DFT results

| formula | case | theory | remark | log10(k_des/s⁻¹) at 200 °C | log10(k_des/s⁻¹) at 300 °C | log10(k_des/s⁻¹) at 400 °C |
|---|---|---|---|---|---|---|
| Cu(hfac)(vtms) adsorbed on Al-terminated θ-CuAl2(001) | hfac: hexafluoroacetylacetonate, vtms: vinyltrimethylsilane, SiC5H12 | detailed balance with unit sticking on r2SCAN+rVV10//rev-vdW-DF2 | the same calculation in rev-vdW-DF2 missed its lab check on binding energies | -18.1 | -11.5 | -7.0 |
| cyclo[CH(CH3)CH2CH2CH2CH2] adsorbed on Hf/N-terminated HfN(100) | - | detailed balance with unit sticking on rev-vdW-DF2 | this method missed its lab check on binding energies; the program warned about an electronic state | 10.6 | 11.6 | 12.2 |
| WOI adsorbed on the Si-terminated (112) surface of tetragonal WSi2 | - | detailed balance with unit sticking on rev-vdW-DF2 | this method missed its lab check on binding energies | -47.1 | -35.6 | -27.5 |
| CH2NH adsorbed on Al/Ir-terminated IrAl(110) | - | detailed balance with unit sticking on RPBE//rev-vdW-DF2 | the same calculation in rev-vdW-DF2 missed its lab check on binding energies | 10.1 | 11.5 | 12.4 |
| RuF5 adsorbed on Ru/Si-terminated CsCl-type RuSi(110) | - | detailed balance with unit sticking on rev-vdW-DF2 | this method missed its lab check on binding energies; some starts fell apart, so it may be short-lived | -27.5 | -19.9 | -14.7 |
| CH3CH2CH3 adsorbed on Ru(10-11) | - | detailed balance with unit sticking on rev-vdW-DF2 | this method missed its lab check on binding energies | 10.6 | 11.3 | 11.9 |
| CH2NH adsorbed on N/Ti-terminated TiN(100) | - | detailed balance with unit sticking on rev-vdW-DF2 | this method missed its lab check on binding energies | 6.0 | 7.8 | 9.0 |
| Al(C2H5)F2 adsorbed on the Al/Ni termination of NiAl(110) | - | detailed balance with unit sticking on optB88-vdW//rev-vdW-DF2 | the same calculation in rev-vdW-DF2 missed its lab check on binding energies | -1.6 | 1.8 | 4.1 |